Simulation summary

When α-AlLiO₂ (No. 166) is calculated with GGA-PBE, the calculated band gap is 6.18 eV.
When chalcopyrite ZnGeAs₂ (under uniaxial strain of -1% in the [001] direction) is calculated with GGA-PBE, the calculated band gap is 0.00 eV. Experiment gives unstrained ZnGeAs2 (chalcopyrite, I-42d) a band gap of 1.15 eV (300 K).